DFT results

## α-cristobalite SiO2(101) with 4.9 single silanols per nm², reaction Ga-O-H* + Ti(OMe)4 → Ga-O-Ti(OMe)3* + MeOH (next cycle's ligand exchange; following O-H* + GaMe3 → O-GaMe2* + CH4 and then O-GaMe2* + H2O → O-GaMe(OH)* + CH4 and then O-GaMe(OH)* + H2O → O-Ga(OH)2* + CH4; the grafted Ga is bonded to one O and one OH of the surface), 1.63 nm² cell
rev-vdW-DF2//r2SCAN+rVV10 results
remark: r2SCAN+rVV10 missed its lab check on barriers; other bonds change too; the reference surface relaxed to a lower form; the starting fragment isn't quite the equation's
forward barrier from the adsorbed state: 0.42 eV
overall energy barrier including desorption (largest rise from any state to a subsequent one): 1.32 eV